Calculated properties

Mg6In2N [P4/mmm], neutral N monovacancy (VN), 36 atoms per supercell, pure elements as reference / r²SCAN / ΔE_f 1.86 eV
ScHfZnIn [P4mm], (110) surface, 8.9 Å film / optB88-vdW / electronic DOS in a window of about ±0.2 eV centered on the Fermi energy 1.002 states/eV per atom
PdNb2Te6, Ir-for-Nb substitution (IrNb) in a sheet, site fraction 1/6 / r2SCAN+SOC (remark: doubtful: it includes the strain energy of another functional's geometry) / substitution energy E_sub 1.93 eV
Al3GaSb4 [P-43m] / LDA / average volume per atom 28.2 Å3/atom
TiVO4 [C2/m] / r²SCAN / maximum spin magnetic moment on a single atom 0.767 Bohr magnetons
Sc3GaO6 [R-3], Ge-for-Ga substitution (GeGa) (site 1 of 2), site fraction 1/4 / M05 / calculated energy gap between occupied and unoccupied states 0.000 eV
CaPdZnGa [R3m] / mBEEF (remark: doubtful: it includes the strain energy of another functional's geometry) / enthalpy of formation -0.62 eV/atom
Ga4B2N4AsP [Cm] / SevenNet-0 (machine-learned potential) / average volume per atom 12.3 Å3/atom